Computed values

Task: estimate the DFT-PBE result for Nb3Ni5Sb5 (space group Imm2).
Answer: volume 20.1 Å^3/atom

Q: What does hybrid DFT (HSE06) give for CdNiF6 (space group R-3)?
A: The calculated smallest direct gap is 4.21 eV.

Task: estimate the r2SCAN+rVV10 with independent particles and HSE06's gap result for NaLuS2 (space group R-3m) (gap: HSE06, wavelength: 450, thickness: 500).
Answer: IPA optical dielectric constant 4.99

Q: What does DFT-PBE give for ErTi2B6 (space group P6/mmm)?
A: The volume is 9.5 Å^3/atom.

Task: estimate the r2SCAN+U result for CoTiF8 (space group Imm2).
Answer: calculated band-gap energy 1.86 eV

Task: estimate the DFT (r2SCAN) result for Fe3Ir4Si (space group P-3m1) (remark: the magnetic order is undecided).
Answer: largest site-resolved magnetic moment 3.34 Bohr magnetons, μ0M 0.09 T, Fermi-level spin polarization magnitude 9 % and E(lowest non-FM order) − E(FM) -88 meV per magnetic atom

Q: What does r2SCAN+rVV10 give for MgGeF6 (space group R-3)?
A: The G is 43 GPa and the elastic modulus is 93 GPa.

Task: estimate the DFT-PBEsol result for SrRh2Cu3 (space group P6/mmm).
Answer: calculated density 8.43 g/cm3 and DOS(EF) 0.67 per eV per atom

Q: What does hybrid DFT (HSE06) give for NaBaAgS2 (space group I-4m2)?
A: The formation energy is -1.25 eV/atom.

Task: estimate the hybrid DFT (HSE06) result for Cs2AcBr5 (space group Cmcm).
Answer: calculated band-gap energy 5.25 eV

Task: estimate the DFT (r2SCAN) result for SrMnNiP2 (space group P4/nmm).
Answer: largest site-resolved magnetic moment 3.58 Bohr magnetons, μ0M 0.00 T, Fermi-level spin polarization magnitude 0.0 % and E(lowest non-FM order) − E(FM) -456 meV per magnetic atom

Task: estimate the DFT (r2SCAN) result for FeB-type YPt.
Answer: net spin moment 0.00 μ_B/atom